Calculated properties

[MACE-MPA-0 (machine-learned potential)] Lu2O3 (lutetium(III) oxide) [P-3m1, No. 164], fixed La2O3 cell: elastic constant C11 = 71.47 GPa, elastic constant C12 = 19.09 GPa, elastic constant C13 = 5.99 GPa, elastic constant C33 = 94.65 GPa, elastic constant C44 = -42.57 GPa
[PET-OMat-S (machine-learned potential)] Co6FeNi7 [P4/mmm]: elastic constant C11 = 142.6 GPa, elastic constant C12 = 249.6 GPa, elastic constant C13 = 134.5 GPa, elastic constant C33 = 316.0 GPa, elastic constant C44 = 114.4 GPa
[PBEsol] Ta [Fm-3m] (remark: doubtful: the cell is unstable against strain in DFT): elastic constant C11 = 102.3 GPa, elastic constant C12 = 253.9 GPa, elastic constant C44 = 51.98 GPa
[PET-OMat-S (machine-learned potential)] RuCu2 [Fm-3m], on the lattice of CoCu2: elastic constant C11 = 207.8 GPa, elastic constant C12 = 236.5 GPa, elastic constant C44 = -38.10 GPa
[PET-OMat-S (machine-learned potential)] MoNiCu [P3m1]: elastic constant C11 = 225.2 GPa, elastic constant C12 = 201.7 GPa, elastic constant C13 = 110.7 GPa, elastic constant C33 = 308.2 GPa, elastic constant C44 = 65.94 GPa
[PET-OMAD-S (machine-learned potential)] CaCdLi10 [P6/mmm, No. 191]: elastic constant C11 = 23.73 GPa, elastic constant C12 = 11.59 GPa, elastic constant C13 = 9.01 GPa, elastic constant C33 = 24.54 GPa, elastic constant C44 = -0.48 GPa
[MACE-MPA-0 (machine-learned potential)] RePdAgIn [F-43m, No. 216] (remark: doubtful: the cell is unstable against strain in DFT): elastic constant C11 = 129.5 GPa, elastic constant C12 = 150.9 GPa, elastic constant C44 = 77.74 GPa
[MACE-MPA-0 (machine-learned potential)] Mo [Fm-3m] (remark: doubtful: the cell is unstable against strain in DFT): elastic constant C11 = 74.08 GPa, elastic constant C12 = 256.6 GPa, elastic constant C44 = -57.50 GPa
[EAM (force field)] Cu4PtNi2Al [R-3m, No. 166]: elastic constant C11 = 200.9 GPa, elastic constant C12 = 84.96 GPa, elastic constant C13 = 51.26 GPa, elastic constant C33 = 216.3 GPa, elastic constant C44 = 30.62 GPa
[PET-OMat-S+D3(BJ) (machine-learned potential)] In3V3N8 [P-6, No. 174]: elastic constant C11 = 95.05 GPa, elastic constant C12 = 131.4 GPa, elastic constant C13 = 76.37 GPa, elastic constant C33 = 223.4 GPa, elastic constant C44 = 16.14 GPa
[PBE] LiMgP [P4/nmm, No. 129] (remark: doubtful: the cell is unstable against strain in DFT): elastic constant C11 = 91.16 GPa, elastic constant C12 = -0.21 GPa, elastic constant C13 = 21.46 GPa, elastic constant C33 = 86.44 GPa, elastic constant C44 = -23.84 GPa
[PBEsol] rock-salt SnS [Fm-3m] (remark: doubtful): elastic constant C11 = 155.3 GPa, elastic constant C12 = 14.41 GPa, Poisson's ratio (Hill average) = 0.271, longitudinal speed of sound in a polycrystal = 4.467 km/s; vs measured: SnS (Pnma): Poisson's ratio = 0.37 (ultrasonic pulse echo), longitudinal speed of sound = 3715 m/s (ultrasonic pulse echo)
[PET-MAD-S 1.6 (machine-learned potential)] BaSn2P2 [I4/mmm, No. 139]: elastic constant C11 = 70.34 GPa, elastic constant C12 = 31.13 GPa, elastic constant C13 = 16.94 GPa, elastic constant C33 = 68.09 GPa, elastic constant C44 = -1.03 GPa
[SevenNet-l3i5 (machine-learned potential)] TiVO4 [I-4m2]: elastic constant C11 = 156.0 GPa, elastic constant C12 = 235.0 GPa, elastic constant C13 = 113.4 GPa, elastic constant C33 = 161.5 GPa, elastic constant C44 = 36.28 GPa
[CHGNet 0.3.0 (machine-learned potential)] Sr2GeMnO6 [P-3m1, No. 164] (remark: not the ground state): elastic constant C11 = 155.7 GPa, elastic constant C12 = 65.19 GPa, elastic constant C13 = 42.57 GPa, elastic constant C33 = 229.7 GPa, elastic constant C44 = -1.79 GPa
[PBE] Pb2ZnSe3 [P-3m1, No. 164], fixed Pb2CdSe3 cell: elastic constant C11 = 28.66 GPa, elastic constant C12 = 61.06 GPa, elastic constant C13 = 27.92 GPa, elastic constant C33 = 68.27 GPa, elastic constant C44 = 3.31 GPa